{"compound": "β-Si3N4(0001) with 6.0 NH2 and 6.0 NH per nm²", "system": "band of the Si-N stretch of NH2 bonded to Hf and Si (one mode per cell) at the reacting site after the step N-H* + Hf(NEtMe)4 → N-Hf(NEtMe)3* + HNEtMe, 1.5 nm² cell", "method": "r²SCAN+rVV10", "remark": "not checked against measurements; the product may have lower forms", "infrared intensity I⊥ (per cell, field perpendicular to the surface plane) [km/mol]": 49}
{"compound": "amorphous InGaZnO4 with 6.9 OH per nm²", "system": "band of the skeletal bend at Ga bonded to five O (mixed with the bend of OH bonded to Ga and In; Ga-O stretch of O bonded to two Ga and Zn; one mode per cell) at the reacting site after the step O-GaMe2* + H2O → O-GaMe(OH)* + CH4 (earlier: GaMe3 binds at O-H and loses Me as CH4), 1.2 nm² cell", "method": "rev-vdW-DF2", "remark": "not checked against measurements; one small patch, and a learned potential made the glass; the product may have lower forms", "infrared intensity I⊥ (per cell, field perpendicular to the surface plane) [km/mol]": 36}
{"compound": "amorphous SiO2 surface model (OH coverage = 4.1 nm⁻²)", "system": "band of the C-C stretch of CH bonded to two C and Ru (mixed with the bend of CH bonded to two C and Ru; 3 modes per cell) at the reacting site before the step O-H* + O-Ru(EtCp)* → (O)2Ru* + EtCpH (earlier: Ru(EtCp)(dmpd) binds at O-H and loses dmpd as Hdmpd; dmpd = 2,4-dimethylpentadienyl), supercell cross-section 1.5 nm²", "method": "PBEsol", "remark": "not checked against measurements; one small patch, and a learned potential made the glass", "infrared intensity I⊥ (per cell, field perpendicular to the surface plane) [km/mol]": 1.8}
{"compound": "clean Si0.5Ge0.5(001) with the 2×1 reconstruction", "system": "band of the Si-Ge stretch of GeH3 bonded to Si (mixed with the motion of the slab's own bonds; one mode per cell) at the reacting site after the step GeH4(g) → GeH3* + H* (at the two atoms of one dimer (bare Si and bare Si)), supercell cross-section 2.5 nm²", "method": "PBEsol", "remark": "not checked against measurements; the product may have lower forms", "infrared intensity I⊥ (per cell, field perpendicular to the surface plane) [km/mol]": 0.1}
{"compound": "otherwise H-terminated Si(110)", "system": "band of the antisymmetric C-H stretch of CH3 bonded to Ge (2 modes per cell) at the reacting site before the step CH3* + H* → CH4(g) (at two bonded surface atoms (Ge-CH3 and Ge-H)), supercell cross-section 1.3 nm²", "method": "PBEsol", "remark": "not checked against measurements", "infrared intensity I⊥ (per cell, field perpendicular to the surface plane) [km/mol]": 0.2}
{"compound": "hydroxylated α-Al2O3(0001) slab bearing 15.3 bridging OH per square nanometer of surface", "system": "band of the rock of CH3 bonded to Si (mixed with the bend of OH bonded to two Al; 4 modes per cell) at the reacting site before the step O-H* + O-SiMe2(NMe2)* → (O)2SiMe2* + HNMe2 (earlier: SiMe2(NMe2)2 binds at O-H and loses NMe2 as HNMe2), supercell cross-section 1.4 nm²", "method": "PBEsol", "remark": "not checked against measurements; rough, from few k-points", "sum of the two in-plane components of the infrared intensity per cell [km/mol]": 930}
{"compound": "AlN(10-10) with all Al on-top sites singly occupied by NH2 and all N on-top sites by H", "system": "band of the scissor of NH2 bonded to Hf (mixed with the scissor of NH2 bonded to Al; 3 modes per cell) at the reacting site before the step N-H* + N-Hf(NH2)3* → (N)2Hf(NH2)2* + NH3 (earlier: HfCl4 binds at N-H and loses Cl as HCl, then NH3 replaces the grafted group's Cl with NH2, releasing HCl (three times)), supercell cross-section 0.9 nm²", "method": "rev-vdW-DF2", "remark": "not checked against measurements", "infrared intensity I⊥ (per cell, field perpendicular to the surface plane) [km/mol]": 31}
{"compound": "Ru(0001), with a quarter layer of O in hcp hollows (2×2)", "system": "band of the antisymmetric deformation of CH3 bonded to Al and Ru (the higher in wavenumber of 2 such; one mode per cell) at the reacting site after the step AlMe3 → AlMe2* + Me*, 1.0 nm² cell", "method": "r²SCAN+rVV10", "remark": "not checked against measurements; the product may have lower forms", "infrared intensity I⊥ (per cell, field perpendicular to the surface plane) [km/mol]": 0.3}
{"compound": "Al(111) with no preadsorbed species", "system": "band of the Mo-O stretch of O bonded to Al and Mo (one mode per cell) at the reacting site after the step MoO2Cl2 → MoOCl2* + O*, supercell cross-section 1.1 nm²", "method": "PBEsol", "remark": "not checked against measurements; the product may have lower forms", "infrared intensity I⊥ (per cell, field perpendicular to the surface plane) [km/mol]": 13}
{"compound": "zinc-blende ZnS(110) with 1 ML of H2S (one per surface Zn), one-third dissociated into SH and H", "system": "band of the Hf-Cl stretch of Cl bonded to Hf (mixed with the Zn-S stretch of SH bonded to Hf and Zn; one mode per cell) at the reacting site after the step S-H* + HfCl4 → S-HfCl3* + HCl, supercell cross-section 1.2 nm²", "method": "PBEsol", "remark": "not checked against measurements; the product may have lower forms; rough, from few k-points", "sum of the two in-plane components of the infrared intensity per cell [km/mol]": 100}
{"compound": "Mo(110) with no preadsorbed species", "system": "band of the symmetric Mo-N stretch of NH bonded to C and two Mo (mixed with the skeletal bend at C bonded to two C, Mo and N; one mode per cell) at the reacting site after the step aniline → NHPh* + H* (aniline dissociates at a bond to H), supercell cross-section 1.1 nm²", "method": "PBEsol", "remark": "not checked against measurements; the product may have lower forms", "infrared intensity I⊥ (per cell, field perpendicular to the surface plane) [km/mol]": 0.2}
{"compound": "otherwise clean Si0.75Ge0.25(001)-2×1", "system": "band of the bend of SiH bonded to three Si (mixed with the bend of SiH bonded to Ge and two Si; 2 modes per cell) at the reacting site before the step H* + H* → H2(g) (at the two atoms of one dimer (Si-H and Si-H)), supercell cross-section 2.4 nm²", "method": "PBEsol", "remark": "not checked against measurements; rough, from few k-points", "sum of the two in-plane components of the infrared intensity per cell [km/mol]": 1100}
{"compound": "bare Cu(111)", "system": "band of the bend of CH bonded to two C and Cu (mixed with the bend of CH bonded to two C; the 2nd highest in wavenumber of 8 such; one mode per cell) at the reacting site after the step RuCp2 → Ru(C5H5)* + C5H5*, 0.9 nm² cell", "method": "rev-vdW-DF2", "remark": "not checked against measurements; the product may have lower forms", "infrared intensity I⊥ (per cell, field perpendicular to the surface plane) [km/mol]": 0.0}
{"compound": "hydroxylated (-111)-oriented monoclinic ZrO2 surface with 4.5 × 10¹⁴ bridging OH/cm²", "system": "band of the bend of OH bonded to Hf and Zr (mixed with the Hf-O stretch of O bonded to Hf and Zr; bend of OH bonded to Zr; the 2nd highest in wavenumber of 3 such; one mode per cell) at the reacting site after the step O-HfCl3* + H2O → O-HfCl2(OH)* + HCl (earlier: HfCl4 binds at O-H and loses Cl as HCl), supercell cross-section 1.3 nm²", "method": "rev-vdW-DF2", "remark": "not checked against measurements; the product may have lower forms", "infrared intensity I⊥ (per cell, field perpendicular to the surface plane) [km/mol]": 120}
{"compound": "hydroxylated m-HfO2(-111) (2.3 terminal OH and 2.3 μ-OH per nm²)", "system": "band of the bend of OH bonded to two Hf (mixed with the antisymmetric Hf-O stretch of O bonded to three Hf; the 3rd highest in wavenumber of 4 such; one mode per cell) at the reacting site after the step O-HfCl3* + H2O → O-HfCl2(OH)* + HCl (earlier: HfCl4 binds at O-H and loses Cl as HCl), supercell cross-section 1.3 nm²", "method": "r²SCAN+rVV10", "remark": "not checked against measurements; the product may have lower forms", "infrared intensity I⊥ (per cell, field perpendicular to the surface plane) [km/mol]": 0.0}
{"compound": "amorphous Si2N2O surface terminated with 1.7 NH2, 3.4 OH and 3.4 NH groups per nm²", "system": "band of the O-H stretch of OH bonded to Si (one mode per cell), supercell cross-section 1.2 nm²", "method": "PBEsol", "remark": "not checked against measurements; one small patch, and a learned potential made the glass; rough, from few k-points", "sum of the two in-plane components of the infrared intensity per cell [km/mol]": 210}
{"compound": "clean p(2×2)-reconstructed Ge(100) surface with asymmetric dimers", "system": "band of the Hf-N stretch of N bonded to two C, Ge and Hf (mixed with the skeletal bend at N bonded to two C, Ge and Hf; skeletal bend at Ge bonded to three Ge and N; one mode per cell) at the reacting site after the step Hf(NMe2)4 → Hf(NMe2)3* + NMe2*, supercell cross-section 1.3 nm²", "method": "PBEsol", "remark": "not checked against measurements; another conformer than in r2SCAN+rVV10; the product may have lower forms; rough, from few k-points", "sum of the two in-plane components of the infrared intensity per cell [km/mol]": 370}
{"compound": "Ir(111) covered by a quarter monolayer of fcc-hollow O in a (2×2) structure", "system": "band of the C-H stretch of CH bonded to two C and Pt (3 modes per cell) at the reacting site after the step Pt(MeCp)Me3 → C9H15Pt* + H* (Pt(MeCp)Me3 dissociates at a C-H bond of the ring's methyl), supercell cross-section 1.0 nm²", "method": "PBEsol", "remark": "not checked against measurements; the product may have lower forms", "infrared intensity I⊥ (per cell, field perpendicular to the surface plane) [km/mol]": 0.3}
{"compound": "4H-SiC(0001), with one OH on each top Si atom", "system": "band of the O-H stretch of hydrogen-bonded OH bonded to Si (the highest in wavenumber of 3 such; 3 modes per cell) at the reacting site after the step O-H* + HfCl4 → O-HfCl3* + HCl, 1.0 nm² cell", "method": "PBEsol", "remark": "not checked against measurements; an idealized termination; the product may have lower forms", "infrared intensity I⊥ (per cell, field perpendicular to the surface plane) [km/mol]": 11}